Computed values

Q: What does DFT-LDA give for argutite (GeO2)?
A: The calculated bandgap energy is 1.6 eV.
In the lab, it shows a band gap of 4.68 eV (rutile).